formula  symmetry  method  result  expt.
C17H15BrO4  Pc, monoclinic  r2SCAN+rVV10  ΔEf -0.2 eV per atom  -
MoHf3Ca3N8  R-3m, rhombohedral  r2SCAN + spin-orbit coupling  r2SCAN+SOC band gap 0.51 eV  -
Pt3Ca5  P63/mcm, hexagonal  r²SCAN  volume per atom 25 Å³ per atom  -
CoFeHfSi2  I-4m2, tetragonal  r²SCAN  worst-axis ρ0λ 16.5 ×10⁻¹⁶ Ω m²  -
GaMo2C  R3m, rhombohedral  r²SCAN  modulus of elasticity in shear 119 GPa; Young's modulus 299 GPa; transverse contraction ratio 0.26; ρ 8.64 g/cm³; modulus of hydrostatic compression 209 GPa; AU 0.26  GaMo2C (P63/mmc): density = 8.79 g/cm³ (theoretical density from lattice parameters)
CoCuF5  Immm, orthorhombic  r2SCAN+U  volume per atom 13 Å³ per atom  -
CaIn2As2  R-3m  r2SCAN+rVV10  magnitude of the In quadrupole coupling constant 195 MHz; frequency of the uppermost In NQR line 32.5 MHz; electric field gradient Vzz at As -5.51 ×10²¹ V/m²; EFG asymmetry parameter η at the As site 0.00; magnitude of the As quadrupole coupling constant 41.4 MHz; frequency of the uppermost As NQR line 20.7 MHz  -
AgCo3Sc4  P4/mmm, tetragonal  r²SCAN  scandium 3d density of states at the Fermi energy per eV per scandium atom 0.38; cobalt 3d density of states at the Fermi energy per eV per cobalt atom 0.14; silver 4d density of states at the Fermi energy per eV per silver atom 0.041  -
AlScSe3  Pnma, orthorhombic  r2SCAN+rVV10  energy separation between the two highest valence bands 0.00 eV  -
PtRhCo6  P-6m2, hexagonal  r²SCAN  worst-axis ρ0λ 10.8 ×10⁻¹⁶ Ω m²; spin polarisation of the current 53 %  -
PdV3O9  C2/c  r²SCAN  ΔEf -2.1 eV per atom  -
Rh9LaSr2  R-3m, rhombohedral  r²SCAN  magnitude of the La quadrupole coupling constant 48.2 MHz; frequency of the uppermost La NQR line 10.3 MHz  -
Cu3Fe2Se6O18  P21/c, monoclinic  r2SCAN+U  formation energy relative to the convex hull 0.0 meV per atom; ρ 4.53 g/cm³  -
MoMgCa2O6  C2/m, monoclinic  r²SCAN  average QTAIM charge of Ca 1.62 e; average QTAIM charge of Mg 1.76 e; average QTAIM charge of Mo 2.88 e; average QTAIM charge of O -1.31 e  -
Ga9Mn2Sc3  Immm, orthorhombic  r²SCAN  electric field gradient Vzz at Mn -2.18 ×10²¹ V/m²; EFG asymmetry parameter η at the Mn site 0.53; magnitude of the Mn quadrupole coupling constant 17.4 MHz; frequency of the uppermost Mn NQR line 4.98 MHz  -
PtIr2Rh2  P-3m1, trigonal  r²SCAN  average QTAIM charge of Rh 0.12 e; average QTAIM charge of Ir -0.03 e; average QTAIM charge of Pt -0.17 e  -